Computed values

Within r²SCAN+D3(BJ)-ATM, tetragonal YZr4N4 (001) (space group I4/m, No. 87) (4.5 Å thick layer) is found to have a work function φ of 2.32 eV.
Within HSE06, hexagonal Y3PdZn3Ge2 (10-10) (space group P-62m, No. 189) (11.8 Å thick layer) is found to have a work function φ of 3.02 eV.
trigonal ordered TaW4.5Mo0.5 (10-10) (space group P-3m1, No. 164) (11.6 Å thick layer) was studied in SOGGA, where its work function φ equals 4.17 eV.
Within TASK, tetragonal TiCo3 (100) (space group I4/mmm, No. 139) (5.3 Å thick layer) (remark: doubtful) is found to have a work function φ of 3.88 eV.
tetragonal MgRh2Al (110) (space group P4/mmm, No. 123) (6.4 Å thick layer) was studied in PBEsol, where its work function φ equals 4.51 eV.
Within HSE06, tetragonal MoAl4 (100) (space group I4/m, No. 87) (9.8 Å thick layer) is found to have a work function φ of 4.66 eV.
A freestanding sheet of monoclinic MoReS3Se (space group P2/m, No. 10) (2-layer-thick film) was studied in rVV10, where its work function φ equals 4.47 eV.
Within PBEsol, a (100) slab of CeCoGeH (approximately 10 Å thick) is found to have a work function φ of 3.33 eV.
Within HSE06, a (0001) slab of Au2Ag3 (thickness ≈ 12 Å, indexed as {111} in the underlying cubic cell, Cu substituted for the outermost Ag) (remark: doubtful) is found to have a work function φ of 4.43 eV.
Within r²SCAN+D4, trigonal In2AlN3 (11-20) (space group P-3m1, No. 164) (7.9 Å thick layer) is found to have a work function φ of 4.54 eV.
A (10-10) slab of CaHgSn (around 8 angstroms thick, outermost mercury swapped out for gold) was studied in HSE06 (remark: doubtful), where its work function φ equals 4.52 eV.
Within SG4, rhombohedral Pd3Te2 (0001) (space group R32, No. 155) (7.9 Å thick layer) is found to have a work function φ of 4.99 eV.
A freestanding sheet of monoclinic Ta3WSe8 (space group Cm, No. 8) (1-layer) was studied in WC, where its work function φ equals 5.36 eV.
Within optB88-vdW, tetragonal Ta5W4Al (101) (space group P4/mmm, No. 123) (9.6 Å thick layer) is found to have a work function φ of 4.21 eV.
Within TM, tetragonal MgLaPt (100) (space group P4/nmm, No. 129) (8.4 Å thick layer) is found to have a work function φ of 3.15 eV.
tetragonal CaAlSi (100) (space group I4_1md, No. 109) (6.3 Å thick layer) was studied in BEEF-vdW, where its work function φ equals 3.97 eV.
hexagonal ScPd2Sn (10-10) (space group P6_3/mmc, No. 194) (11.6 Å thick layer) was studied in HSE06, where its work function φ equals 3.80 eV.
triclinic TaNb3Mo (010) (space group P-1, No. 2) (10.3 Å thick layer) was studied in r²SCAN+SOC, where its work function φ equals 3.69 eV.
tetragonal Zr2NbPd (110) (space group P4/mmm, No. 123) (9.5 Å thick layer) was studied in optB88-vdW, where its work function φ equals 4.26 eV.
A neutral vacancy on the Ta sublattice in a sheet of TaNbAgS4 (28-atom host supercell) was studied in HSE06 (remark: doubtful), where its work function φ equals 6.08 eV.
Within PBEsol, pyrite CoS2 (001) (8.1 Å thick layer) is found to have a work function φ of 4.88 eV.
orthorhombic ZrNb2C3 (010) (space group Immm, No. 71) (9.0 Å thick layer) was studied in v2-sregTM, where its work function φ equals 3.49 eV.
tetragonal Au8Al (101) (space group I4/mmm, No. 139) (3.6 Å thick layer) was studied in HSE06 (remark: doubtful), where its work function φ equals 5.07 eV.
Within r²SCAN, the (100) surface of SnHg3S4 (space group I-42m) (9.0 Å film) is found to have a work function φ of 4.34 eV.
tetragonal TiNb2Si2 (101) (space group P4/mbm, No. 127) (9.2 Å thick layer) was studied in vdW-DF2, where its work function φ equals 4.17 eV.
tetragonal PdAuIn2 (110) (space group P4/mmm, No. 123) (9.4 Å thick layer) was studied in r²SCAN (remark: doubtful: the k-mesh, or the interpolation on it, may be too coarse), where its work function φ equals 4.43 eV.
Within PBEsol, a (001) slab of Y5GeTe4 (around 9 angstroms thick, outermost yttrium swapped out for lanthanum) is found to have a work function φ of 2.83 eV.
cubic IrIn2 (110) (space group Fm-3m, No. 225) (11.2 Å thick layer) was studied in r²SCAN, where its work function φ equals 4.38 eV.
L12 FePd3 (311) (5.8 Å thick layer) was studied in HSE03 (remark: doubtful: the cells may be in different spin or electronic states, so their differences needn't come from the stated change), where its work function φ equals 4.49 eV.
Within HSE06, hexagonal ScCo6Ge6 (10-11) (space group P6/mmm, No. 191) (7.5 Å thick layer) is found to have a work function φ of 5.03 eV.
Within r²SCAN+SOC, tetragonal Ti3MoGa2 (110) (space group P4/mmm, No. 123) (11.3 Å thick layer) is found to have a work function φ of 4.51 eV.
tetragonal Pd7InSb2 (100) (space group I4/mmm, No. 139) (6.0 Å thick layer) was studied in PBEsol, where its work function φ equals 4.50 eV.